An O atom (neighbours Ga at 1.94 Å (which has 5 O), Zn at 2.01 Å (4 O), In at 2.12 Å (5 O), In at 2.20 Å (5 O); 3.3 Å from the defect) at interstitial H (charge -1; as H on metal; nearest metals Zn at 1.6 Å, Zn at 1.7 Å, In at 3.2 Å, In at 3.4 Å and Zn at 3.4 Å) in low-density a-InGaZnO₄ (ρ = 5.53 g/cm³) was studied in r2SCAN ΔSCF (remark: not checked against measurements; a learned potential made the glass; usually not the lowest form at this charge; without the cell's charged background, about 0.2 eV higher per unit of positive charge), where its O 1s core-level binding energy shift relative to the O average in the defect-free film equals -0.05 eV.